Simulation summary

r2SCAN gives SrCu4As2 (space group R-3m) a L* of 75, a CIELAB a* of -2, a CIELAB b* of 4 and a chroma C* of 5.

r2SCAN gives Y₅PS₅ (space group C2/m) a L* of 35, a CIELAB a* of 2, a CIELAB b* of -22 and a chroma C* of 23.

r2SCAN gives Ir₂CoGa (space group P4/mmm) a L* of 78, a CIELAB a* of -2, a CIELAB b* of -1 and a chroma C* of 2.

r2SCAN gives Zr₂IrPt₅ (space group Pbam) a L* of 78, a CIELAB a* of 0.00, a CIELAB b* of -4 and a chroma C* of 4.

r2SCAN+rVV10 gives Tl₆Te₃S (space group C2/m) a L* of 76, a CIELAB a* of -2, a CIELAB b* of 0.00 and a chroma C* of 2.

r2SCAN+rVV10 predicts that BaSn₂As₂ (space group R3̄m) has a L* of 77, a CIELAB a* of -4, a CIELAB b* of -1 and a chroma C* of 4.

r2SCAN gives L12 FePt3 (space group Pm-3m) a L* of 87, a CIELAB a* of 1, a CIELAB b* of 1 and a chroma C* of 2.

r2SCAN gives Y₄Ni₃Al (space group Pmm2) a L* of 80, a CIELAB a* of 1, a CIELAB b* of 2 and a chroma C* of 3.

r2SCAN predicts that Ca2Cu4In3 (space group Cmce) has a L* of 86, a CIELAB a* of -2, a CIELAB b* of 10 and a chroma C* of 10.

r2SCAN predicts that Zr₅Si₄ (space group P6₃/mcm) has a L* of 77, a CIELAB a* of -1, a CIELAB b* of 4 and a chroma C* of 5.

r2SCAN+rVV10 predicts that SrCaN (space group R3m) has a L* of 53, a CIELAB a* of 3, a CIELAB b* of -5 and a chroma C* of 6.

r2SCAN gives NiCuGa (space group Cm) a L* of 74, a CIELAB a* of 7, a CIELAB b* of 1 and a chroma C* of 7.